First-principles data

We ran r2SCAN on tetragonal TaWMo2 in P4/mmm and found that its volume is 16.2 Å³ per atom.
We ran HISS+SOC on a (010)-oriented monoclinic CaLaAgTe3 surface in P21/m (film 8.7 angstroms in thickness) and found that its ionization energy is 5.31 eV.
When a (0001)-oriented slab of NiCu2Al2 (film thickness ~10 Å, plane indexed on the ordered lattice, In replacing the outermost Al atoms) is calculated with r2SCAN, the work function is 3.56 eV.
When a neutral Mn-on-Ni antisite in Na2MnNiO4 in P2/m (32-atom cell) is calculated with r2SCAN, the mean outward shift of the defect site's first shell of neighbours is -0.102 Å and the largest shift of a host atom is 0.122 Å.
We ran rVV10 on monoclinic Zr3Se4Te2 in C2/m and found that its density of states within about 0.2 eV of the Fermi level is 0.166 states/eV per atom, its shear modulus (Hill average) is 19.46 GPa, its Young's modulus (Hill average) is 48.24 GPa and its Poisson's ratio (Hill average) is 0.239.
We ran mBEEF on a (11-20)-oriented rhombohedral Ge2Te3 surface in R-3m (film 10.1 angstroms in thickness) and found that its work function is 5.17 eV.
We ran HSE12s on Re substituting for Mn in MnAl in Pm-3m (1 in 16) and found that its density of states within about 0.4 eV of the Fermi level is 0.332 states/eV per atom, its spin polarisation near the Fermi level is -26.95 %, its net spin moment of the cell is 58.84 μB and its largest spin moment on one atom is 4.364 μB.
We ran PBEsol on a neutral Ga antisite on the Ni site in tetragonal Zr4NiGa in I422 (supercell of 24 atoms) and found that its density of states within about 0.4 eV of the Fermi level is 1.107 states/eV per atom.